First-principles data

When the reaction Hf(NMe2)4 → Hf(NMe2)3* + NMe2* (Hf(NMe2)4 = tetrakis(dimethylamido)hafnium) at a full inhibitor layer of hexanethiol (bound by HexSH → C6H13S* + ½ H2; 5.7 per nm²) on clean Ru(0001) (supercell area of 1.57 nm²) is calculated with optB88-vdW//r²SCAN+rVV10 (remark: not checked against measurements; from a constrained structure, not a true saddle; the inhibitors move aside, over an unknown barrier), the E_TS relative to the separated reactants is 8.33 eV, the activation energy from the adsorbed state is 9.00 eV and the TS energy on the inhibited surface relative to that on the uninhibited surface, each at its best site is 10.89 eV.
When the reaction O-H* + Ru(chd)(CO)3 → O-Ru(CO)3(chd·H)* (Ru(chd)(CO)3 = tricarbonyl(1,3-cyclohexadiene)ruthenium) at a full inhibitor layer of bis(dimethylamino)dimethylsilane (bound by SiMe2(NMe2)2 + H* → SiC4H12N* + C2H7N; 2.1 per nm²), less one molecule per cell, on amorphous SiO2 with 4.1 OH per 100 Å² of surface (supercell area of 1.45 nm²) is calculated with rev-vdW-DF2//r²SCAN+rVV10 (remark: not checked against measurements; an unconfirmed saddle; one patch of a glass that a learned potential made; the reference layer relaxed to a lower form; the slab has a lower form), the E_TS relative to the separated reactants is 0.83 eV, the activation energy from the adsorbed state is 1.46 eV and the TS energy on the inhibited surface relative to that on the uninhibited surface, each at its best site is 0.87 eV.
We ran ωB97M-V//r²SCAN+rVV10 on the reaction O-H* + Hf(NO3)4 → O-Hf(NO3)3* + HNO3 on β-phase Si3N4(0001) covered by 6.0 OH and 6.0 NH per nm² (supercell area of 1.50 nm²) (remark: r2SCAN+rVV10 missed its lab check on barriers; the slab has a lower form) and found that its E_TS relative to the separated reactants is -0.82 eV.
We ran r²SCAN+rVV10 on the reaction HfCp(NMe2)3 → C11H22HfN3* + H* (by C-H scission; HfCp(NMe2)3 = (cyclopentadienyl)tris(dimethylamido)hafnium) at a full inhibitor layer of methanethiol (bound by MeSH → CH3S* + ½ H2; 8.1 per nm²), less one molecule per cell, on clean W(110) (supercell area of 1.48 nm²) (remark: not checked against measurements; an unconfirmed saddle; the reference layer relaxed to a lower form) and found that its E_TS relative to the separated reactants is 1.62 eV, its activation energy from the adsorbed state is 2.35 eV and its TS energy on the inhibited surface relative to that on the uninhibited surface, each at its best site is 4.83 eV.
When the reaction Hf(NMe2)4 → Hf(NMe2)3* + NMe2* (Hf(NMe2)4 = tetrakis(dimethylamido)hafnium) at a full inhibitor layer of hexafluoroacetylacetone (enol) (bound by Hhfac → C5HO2F6* + ½ H2; 2.7 per nm²), less one molecule per cell, on bare Cu(111) (1.48 nm² cell) is calculated with r²SCAN+rVV10 (remark: not checked against measurements; the inhibitors move aside, over an unknown barrier), the E_TS relative to the separated reactants is 0.38 eV, the activation energy from the adsorbed state is 1.55 eV and the reaction energy from the separated reactants to the adsorbed products is 0.03 eV.
When the reaction O-H* + HfCp(NMe2)3 → O-Hf(C5H5)(NMe2)2* + HNMe2 (HfCp(NMe2)3 = (cyclopentadienyl)tris(dimethylamido)hafnium) at a full inhibitor layer of acetic acid (bound by AcOH + OH* → C2H3O2* + H2O; 6.7 per nm²), less one molecule per cell, on amorphous HfO2 with 6.7 OH per nm² (1.19 nm² cell) is calculated with HSE06-D3(BJ)//r²SCAN+rVV10 (remark: not checked against measurements; a surface atom is drawn up, over an unknown barrier; from a constrained structure, not a true saddle; one patch of a glass that a learned potential made; the top may be a constrained point on the way into the layer), the E_TS relative to the separated reactants is 1.88 eV and the TS energy on the inhibited surface relative to that on the uninhibited surface, each at its best site is 3.63 eV.
We ran r²SCAN+rVV10 on the reaction Mo(CO)6 → Mo(CO)5* + CO at a full inhibitor layer of butyl(dimethylamino)dimethylsilane (bound by SiMe2(nBu)(NMe2) + H* → SiC6H15* + C2H7N; 2.7 per nm²), less one molecule per cell, on amorphous Al2O3 with 7.2 OH per 100 Å² of surface (supercell area of 1.11 nm²) (remark: not checked against measurements; one patch of a glass that a learned potential made; the reference layer relaxed to a lower form; the slab has a lower form) and found that its E_TS relative to the separated reactants is 1.05 eV, its activation energy from the adsorbed state is 1.52 eV, its reaction energy from the separated reactants to the adsorbed products is 0.22 eV and its net reaction energy with reactants and products at infinite separation is 0.38 eV.